Calculated properties

thermal ALD of Rh on Rh(111) from Rh(cod)Cp, then chd (doses: 10 Pa for 2 s then 100 Pa for 10 s, with 5 s purges, chd: 1,3-cyclohexadiene, cod: 1,5-cyclooctadiene) was studied in a mean-field microkinetic model on RPBE//rev-vdW-DF2 (worse than guessing on published processes) (remark: this model missed its lab check; the model has no sink for the precursor's carbon, so any that stays limits growth; no growth of Rh, with solid C favoured; that may be false, as this functional puts deposition too far uphill), where its net Rh growth per cycle (400 °C) equals 0.00 atoms/nm².

thermal ALD of RhAl on Al/Rh-terminated RhAl(110) from [RhCl(PF3)2]2, then AlH3(N(CH3)3) (doses: 10 Pa for 2 s then 100 Pa for 10 s, with 5 s purges) was studied in a mean-field microkinetic model on r2SCAN+rVV10//rev-vdW-DF2 (worse than guessing on published processes) (remark: this model missed its lab check; growth from the precursor alone may be false; unlimited, CVD-like growth from an endless supply of gas, off the film's composition, with solid Rh2P favoured; the amount may depend on the film's assumed reach; the co-reactant alone keeps depositing its own metal), where its net Rh growth per cycle (400 °C) equals 39 atoms/nm².

the Rh(acac)3/SiH₃Cl thermal ALD process for RhSi on Si-terminated RhSi(011) (MnP structure, b < a < c) (doses: 10 Pa for 2 s then 100 Pa for 10 s, with 5 s purges, acac: acetylacetonate) was studied in a mean-field microkinetic model on optB88-vdW//rev-vdW-DF2 (worse than guessing on published processes) (remark: this model missed its lab check; growth from the precursor alone may be false; the model has no sink for the precursor's carbon, so any that stays limits growth; some by-products' volatility is assumed; no growth of RhSi, with solid SiO2 favoured; that may be false, as this functional puts deposition too far uphill), where its net Rh growth per cycle (300 °C) equals 0.0077 atoms/nm² and its net Si growth per cycle (300 °C) equals 0.010 atoms/nm².